First-principles data

formula; symmetry; case; functional; remark; result
hydroxylated w-ZnO(10-10), 3.0 OH_t + 3.0 OH_b + 3.0 H2O per nm²; -; "C atom (in C2H3O2; bonded to 3 H and C) of reacted acetic acid (split into C2H3O2 (on Zn) and H (on O)), coverage = 0.75/nm2"; HSE06 ΔSCF on r²SCAN+rVV10 geometries; "not checked against measurements; other products may be lower"; C 1s binding energy shift relative to C bonded to 3 H and C in gas-phase AcOH -1.35 eV
w-aluminum nitride; -; palladium substitutional on aluminum (Pd_Al), charge +1, spin 1, about C3v symmetry, nucleus: Pd with 4 N at 2.00 to 2.05 Å, part of the defect and with the most spin; DD-PBE0 on HSE06 geometries; -; spin density integrated over the atom's Voronoi cell 0.792 electrons
amorphous phase of In-Ga-Zn-O with 5:1:6 cation stoichiometry; -; "O atom (bonded to 3 In and 1 Zn; 3.12 Å from the defect) at an O vacancy holding two H (charge +2; as one H on metal and a hydroxyl; the missing O was bonded to 4 Zn; nearest metals Zn at 1.9 Å, Zn at 1.9 Å, Zn at 2.0 Å, Zn at 2.0 Å and Ga at 3.6 Å)"; HSE06 on r²SCAN geometries; "such values missed their lab check; a learned potential made the glass; the sign means little, as η is near 1"; nuclear quadrupole coupling constant C_Q of ¹⁷O 2.11 MHz
OH-terminated α-cristobalite SiO2(101) bearing 4.9 single Si–OH groups per square nanometer; -; "Cl atom (in Cl3V; bonded to V) of the adsorbed product of the step O-H* + VCl4 → O-VCl3* + HCl, coverage = 0.61/nm2"; r²SCAN+rVV10; the product may have lower forms; "interatomic distance between bonded Cl and V atoms 2.19 Å; vertical distance above the highest heavy atom of the adsorbate-free surface 2.4 Å"
the aqueous cleavage of the In-O bond of In(OH)2(H2O)-OIn(OH)2(H2O) (a cluster model of In2O3) by acetic acid; -; 3 further explicit waters, etchant at 1 mol/L, a path on which the metal first binds the new group; PBE0-D3(BJ)/SMD//B3LYP-D4; "this method missed its lab check; includes the metal's uptake of water; the metal may hold too few waters; forms with a further bridge, which can be much lower, were left out"; G_rel of the product complex (25 °C, reference: infinitely separated reactants) -55.5 kJ/mol
bare (111)-oriented rhodium surface; -; ordered monolayer of the alkyne C8H6 (R-C≡CH → RCC* + ½ H2, R = phenyl), grafting density 4.02 molecules/nm², 2 per simulation cell; optB88-vdW on rev-vdW-DF2 geometries; "this kind of calculation missed its lab check; such changes were mostly too negative; noisy by about 0.05 eV"; work function change upon coating -1.43 eV
bare (100)-oriented copper surface; -; ordered monolayer of the alcohol C12H26O (R-OH → RO* + ½ H2, R = dodecyl); optB88-vdW on rev-vdW-DF2 geometries; "not checked against measurements; a small difference, which magnifies errors"; "incremental reaction energy per added molecule (3.94 → 4.51 nm⁻², negative if exothermic) -2.2 eV; incremental reaction energy per added molecule (4.51 → 5.26 nm⁻², negative if exothermic) -1.9 eV"
aqueous etching of the Si-P bond in a SiF3-PH2 cluster modelling P-doped silicon by anionic OH⁻; -; associative attack at 1 molar etchant, with 3 more water molecules included explicitly; DLPNO-CCSD(T)/CBS//B3LYP-D4 plus ωB97M-V/SMD solvation; "this method missed its lab check; no saddle was found, so a constrained structure stands in for it"; Gibbs free energy difference ΔG at 25 °C of transition state 1 (Si-O formation accompanied by H transfer) with respect to the sum of the isolated reactants 38.4 kJ/mol
a-Al2O3/a-SiO2 stack; -; "O atom (bonded to 2 Si at 1.61 to 1.62 Å with an angle of 124°; 5.2 Å from the defect's centre; 2.7 Å into the amorphous SiO2 from the interface) at an O vacancy (charge 0; 0.5 Å into the amorphous Al2O3 from the interface) in a stack"; HSE06 ΔSCF; "atoms' shifts narrowly missed their lab check; one small model of the interface"; O 1s core-level shift (CLS) referenced to the same atom in the defect-free cell -0.04 eV
INT2, aqueous In–O bond cleavage of cluster In(OH)2(H2O)–OIn(OH)2(H2O) (models In2O3) by HF2⁻ with NH4⁺; -; "3 further explicit waters, etchant at 1 mol/L, its parts already together, a path on which the metal first binds the new group; at this point: with the bond whole and a new group other than water on the metal"; B3LYP-D4/C-PCM; -; distance between the central In and the leaving O 2.176 Å
Mg at the coincidence interface of Ru(0001) with β-Si3N4(0001); -; one solute atom per 1.58 nm², matched at 25:3 surface cells, rotated by 30°, Si3N4 strained by 2.6% and 2.6%; DFT-r2SCAN; "not checked against measurements; an idealized interface, with no sites tried inside the Si3N4; the fracture surfaces are metastable; includes a transfer of charge that parted faces wouldn't have"; solute free-surface segregation energy, Si3N4 fracture surface vs bulk Ru substitutional site (negative if favourable) -2.58 eV
Ni(CO)4* → Ni(CO)3* + CO* on the (111) face of NiSi, Ni/Si-terminated, with 2.6 N(CH3)2 nm⁻² preadsorbed; -; 1.16 nm² surface supercell; harmonic transition-state theory on rev-vdW-DF2; "this method missed its lab check on clean surfaces' barriers; the layer rearranges into a higher form than its reference, and a lower one may exist; any barrier to entering the layer is left out; may be too fast, as any rise to the separated fragments isn't counted"; log10 of the probability of reaction per impinging gas molecule at 300 °C, provided the layer does not block it -5.9
ZnF2 surface with (110) orientation; -; reaction Zn(N2H4)* + N2H4(g) → Zn(N2H4)2* at a top Zn atom (originally bonded to 5 F), surface unit cell of 1.65 nm²; ωB97M-V//r²SCAN+rVV10; "not checked against measurements; a state may be metastable"; ΔE_uptake of the ligand -0.73 eV
(110) face of zinc-blende ZnS covered with one H2S per outermost zinc atom, with one in three molecules dissociated into SH and H; -; "band of the wag of SH2 bonded to Zn (mixed with the rock of SH2 bonded to Zn; the lower in wavenumber of 2 such; one mode per cell) at the reacting site after the step S-H* + HfCl4 → S-HfCl3* + HCl, 1.2 nm² supercell"; r²SCAN+rVV10; "not checked against measurements; the product may have lower forms"; IR band intensity per simulation cell (electric field along the surface normal) 6.1 km/mol
reaction producing InCl3(H2O) plus In(OH)3(H2O) from In(OH)2(OInCl2(H2O))(H2O) and HCl in aqueous medium; -; purely implicit solvation in pure water, undissociated molecules at 1 M; r²SCAN-D4/SMD//B3LYP-D4; checked against only a few measurements; reaction free energy at 25 °C -35.1 kJ/mol
monolayer GaS on a polar monolayer of α-In2Se3-type Ga2Te3; -; 2×2 on √3×√3 cells, rotated by 30°, the polar layer strained to fit, the polar layer's dipole towards GaS, which lies on its fourfold side; HSE06-D3(BJ) on r²SCAN+rVV10 geometries; not checked against measurements; ΔV (vacuum above minus vacuum below) 0.899 V
monoclinic HfO2; P21/c; F on O's site next to Ti on Hf's site, charge 0, spin 1/2, on the O site with 3 Hf at a mean 2.08 Å, about C1 symmetry, nucleus: Ti with 6 O at 2.00 to 2.32 Å and 1 F at 2.21 Å, part of the defect and with the most spin; r²SCAN on HSE06 geometries; "transition-metal guests' couplings missed their lab check; the orbital term is left out, and may be large; in a test radical the isotropic part was over 25% off the all-electron value"; dipolar hyperfine constant T for ⁴⁷Ti (A∥ = a_iso + 2T) 16.8 MHz
gas-phase protolysis NiCp2 + CH3C(O)OH → Ni(CH3C(O)O)Cp + CpH; -; -; transition-state theory with Eckart tunneling on ωB97M-V//ωB97X-D3(BJ); this method missed its lab check on rates; "log10(k_∞/k_coll) at 100 °C -13.9; log10(k_∞/k_coll) at 200 °C -12.0; log10(k_∞/k_coll) at 300 °C -10.7; log10(k_∞/k_coll) at 400 °C -9.8"
the gas-phase dissociative ionization e⁻ + SbMe2(NEt2) → SbMe2⁺ + NEt2 + 2 e⁻; -; -; r²SCAN-D4//ωB97X-D3(BJ); not checked against measurements; E_th (thermochemical, 0 K) 9.53 eV
cubic BN (F-43m) with C at 6.25% of the N positions and a dopant density of 5.3 × 10²¹ /cm³; -; periodic neutral impurities, r2SCAN lattice of the undoped host, spin-orbit coupling neglected; LAK on r²SCAN geometries; not checked against measurements; "dopant-induced shift of the lowest CBM sublevel 0.142 eV; spectral weight of the lowest level formed by splitting of the conduction band edge E_c 67 %; doping-induced shift of the second-lowest level of the split conduction band edge 0.373 eV; spectral weight of the second-lowest level of the split conduction band edge 33 %"
single N atom on suspended single-layer h-BN containing a double vacancy; -; -; r²SCAN+rVV10; "not checked against measurements; roughly relaxed, and needn't be a minimum or a saddle"; energy relative to the isolated atom, pinned at the widest channel's narrowest point -5.26 eV
4H-silicon carbide; -; fluorine substitutional on carbon complexed with a vanadium substitutional on silicon, most favourable atomic arrangement for each defect charge; DFT-HSE06; "its two charges lie on unlike sites or axes; not checked against measurements"; "trap level E_t − E_v (0/+2) 1.52 eV; pressure coefficient of the (+2/0) charge transition level with respect to the valence band edge 3 meV/GPa; pressure coefficient of E_C − ε(+2/0) -1 meV/GPa"
SnF4 (bulk); I4/mmm; etch reaction SnF4(s) + 3 HCOOH(g) → SnF(HCOO)3(g) + 3 HF(g); rev-vdW-DF2//r²SCAN+rVV10; only r2SCAN+rVV10 has a lab check's verdict; overall reaction energy, normalised to the number of atoms removed 1.01 eV
pristine β-Ga2O3(010); -; etch step CH2F2(g) → CH2F (on 1 O) + F (on 2 Ga), with the surface's O-Ga formed (CH2F2 breaking its C-F bond), 1.37 nm² supercell; r²SCAN+rVV10; "not checked against measurements; the surface is metastable, as it has a lower form"; "adsorption energy of the pre-reaction complex (negative if exothermic) -0.88 eV; reaction energy from separated reactants to product -2.47 eV"
germanium vacancy close to the Ge(001)/GeO2 interface; -; 5.1 Å on the Ge side of interface 1, site bonded to 4 Ge atoms; DFT-r2SCAN; "one site in one model; a nearby site is lower; a lower state of another sort isn't counted; not converged with the cell's size; the same calculation in HSE06 missed its lab check"; U_eff = E(q+1) + E(q−1) − 2E(q) at q = -3 0.17 eV
amorphous In-Ga-Zn oxide (In:Ga:Zn = 3:2:1); -; "Ga atom (bonded to 6 O; 3.90 Å from the defect) at an O vacancy holding one H (charge -1; as H on metal; the missing O was bonded to 1 In, 2 Ga and 1 Zn; nearest metals Ga at 1.8 Å, In at 1.9 Å, Ga at 2.3 Å, Zn at 2.3 Å and Ga at 3.5 Å)"; LAK on r²SCAN geometries; "such values missed their lab check; a learned potential made the glass; metals trap two of the electrons, and in HSE06 such forms are almost never as stable as charge +1"; ⁷¹Ga quadrupolar coupling constant C_Q 16.5 MHz
Er-doped polar orthorhombic Hf0.5Zr0.5O2 (Pca2₁) with Er on 6.25% of cation sites and charge-compensating vacancies on 1.56% of O sites; -; in-plane cell vectors of the polar phase's (001) plane scaled by 0% biaxial strain, own orientation of lowest energy, one special quasi-random Hf15Zr15Er2O63 cell; DFT (LDA); not checked against measurements; ΔE vs. polar Pca21 film 0.0 meV per formula unit
nitrogen outdiffusion at the molybdenum (100) surface; -; 5.0 N/nm² adlayer (4/cell), weakest-bound atom, 2.15–4.3 Å deep → subsurface ≤ 2.15 Å deep, most stable site of each range, rest on the surface; r²SCAN+rVV10 on rescaled rev-vdW-DF2 geometries; not checked against measurements; E_a (overall, without ZPE) 2.30 eV
amorphous phase of In-Ga-Zn-O with 2:1:1 cation stoichiometry; -; "O atom (bonded to 2 In, 1 Ga and 1 Zn; to 3 In, 1 Ga and 1 Zn without the defect; 2.70 Å from the defect) at an O vacancy holding two H (charge 0; as two H on metals; the missing O was bonded to 1 In, 2 Ga and 1 Zn; nearest metals Ga at 1.7 Å, Zn at 1.8 Å, In at 2.2 Å, Ga at 3.1 Å and In at 3.7 Å)"; HSE06 on r²SCAN geometries; "such values missed their lab check; a learned potential made the glass"; nuclear quadrupole coupling constant C_Q of ¹⁷O 3.23 MHz
wurtzite GaN; P63mc; Mn on Ga's site next to Zn on Ga's site, charge +1, spin 1, about Cs symmetry, nucleus: Ga with 4 N at 1.90 to 2.04 Å, 3.22 Å from the atom with the most spin, mean of 2 alike; PBEsol on HSE06 geometries; -; "⁶⁹Ga quadrupolar coupling constant C_Q 26.6 MHz; spin density integrated over the atom's Voronoi cell 0.009 electrons"
strontium and silicon co-doped zinc blende AlN, 8.33 at.% Sr and 8.33 at.% Si on the cation sublattice; -; zero stress, one Al40Sr4Si4N48 special quasirandom structure (SQS); DFT-PBEsol; not checked against measurements; lattice constant a 4.449 Å
TiN; Fm-3m; cleavage through a sheet of V on Ti sites in the (100) plane, 2.79 V per nm² or 1 per 4 primitive cells of the plane, neutral cell, cut between atomic planes 2.12 Å apart, with Ti and N outermost on both sides; DFT-r2SCAN; -; "tensile stress across the cleavage plane when rigidly opened by 0.25 Å 30.1 GPa; tensile stress across the cleavage plane when rigidly opened by 0.38 Å 32.4 GPa; tensile stress across the cleavage plane when rigidly opened by 0.45 Å 32.0 GPa; tensile stress across the cleavage plane when rigidly opened by 0.65 Å 27.6 GPa; tensile stress across the cleavage plane when rigidly opened by 0.9 Å 19.8 GPa; tensile stress across the cleavage plane when rigidly opened by 1.4 Å 8.13 GPa"